Simulation summary

| crystal | symmetry | system | theory | result |
|---|---|---|---|---|
| Ge1 Hf1 O8 Si2 | Cmm2 | - | PBEsol | lowest ω$_{opt}$(Γ) (< 0 if imaginary) 50.15 cm^-1; mean clamped-ion dielectric constant 4.231; orientationally averaged refractive index in the long-wavelength limit 2.057 |
| N1 Ti3 | Cmmm | - | MACE-MPA-0 (machine-learned potential) | lowest ω$_{opt}$(Γ) (< 0 if imaginary) 124.8 cm^-1 |
| Au1 Nb3 | Pm$\bar{3}$n | (110) biaxial strain, ε = +1% | PET-MAD-S 1.6 (machine-learned potential) | lowest ω$_{opt}$(Γ) (< 0 if imaginary) 44.05 cm^-1 |
| Ir2Ni2GeSi | P4mm | - | MACE-MPA-0 (machine-learned potential) | lowest ω$_{opt}$(Γ) (< 0 if imaginary) 73.51 cm^-1 |
| F6 In1 Th1 Tl1 | P$\bar{6}$ | (0001) biaxial strain, ε = +3% | PET-OMat-S (machine-learned potential) | lowest ω$_{opt}$(Γ) (< 0 if imaginary) -35.57 cm^-1 |
| Al1 Mo3 | Immm | - | HSE06 | lowest ω$_{opt}$(Γ) (< 0 if imaginary) 176.6 cm^-1 |
| Al3BP4 | Amm2 | - | PBEsol | lowest ω$_{opt}$(Γ) (< 0 if imaginary) 92.98 cm^-1; isotropic average of the lattice thermal conductivity tensor at 300 K 37.10 W/m-K; isotopically pure lattice thermal conductivity κ$_{pure}$ at 300 K, averaged over x, y and z 37.22 W/m-K |
| Au2 Ba1 Ga2 | I4/mmm | - | PBEsol | lowest ω$_{opt}$(Γ) (< 0 if imaginary) 58.90 cm^-1; e-ph resistivity at 300 K (I ∥ ab) 23.03 μΩ-cm; phonon-limited resistivity along the c axis at 300 K 61.98 μΩ-cm; total EPC strength λ 0.725; conduction-electron mean free path at 300 K 4.664 nm |
| Ru2CoCu | R-3m | - | PET-OMat-S (machine-learned potential) | lowest ω$_{opt}$(Γ) (< 0 if imaginary) 91.04 cm^-1 |
| Al4 Au1 Ca2 Pt5 | Cmmm | +0.75% axial strain in the [001] direction | PBEsol | lowest ω$_{opt}$(Γ) (< 0 if imaginary) 11.13 cm^-1 |
| NiAs-type IrSn | P6$_3$/mmc | pressurized to 1.5 GPa | PET-OMat-S (machine-learned potential) | lowest ω$_{opt}$(Γ) (< 0 if imaginary) 99.76 cm^-1 |
| Ba1 Br2 Cd1 O2 Pb1 | Cm | - | r2SCAN | lowest ω$_{opt}$(Γ) (< 0 if imaginary) 54.17 cm^-1; mean clamped-ion dielectric constant 4.185; orientationally averaged refractive index in the long-wavelength limit 2.046 |
| Y4GaN5 | Immm | on the lattice of Sc4GaN5 | HSE06 | lowest ω$_{opt}$(Γ) (< 0 if imaginary) -166.5 cm^-1 |
| Al1 C4 Nb1 Ti6 | P$\bar{6}$m2 | - | PBEsol | lowest ω$_{opt}$(Γ) (< 0 if imaginary) 28.92 cm^-1 |
| Al1 Be1 Ga1 Te4 | I$\bar{4}$ | (001) biaxial strain, ε = +0.8% | PBEsol | lowest ω$_{opt}$(Γ) (< 0 if imaginary) 66.50 cm^-1 |
| Ag3 Te4 V1 | P$\bar{4}$3m | (110) biaxial strain, ε = -1% | PET-OMat-S (machine-learned potential) | lowest ω$_{opt}$(Γ) (< 0 if imaginary) 34.47 cm^-1 |